cubic AlCuIr2 (Fm-3m, #225); PET-OMat-S (machine-learned potential); V/N: 13 Å³/atom
CoIr7 (Fm-3m); WC; N(E) within ~0.2 eV of E_F: 1.220 states/eV per atom; spin polarization near E_F: 15.71 %; maximum atom-resolved spin moment: 1.525 μ_B
LuRuSn (P4/nmm), on the lattice of LaRuSn; GGA-PBEsol; out-of-plane (c-axis) ρλ product: 20.00 10⁻¹⁶ Ω m²
Mg3SnO (Pm-3m); MACE-MPA-0 (machine-learned potential); formation energy per atom: -1.1 eV per atom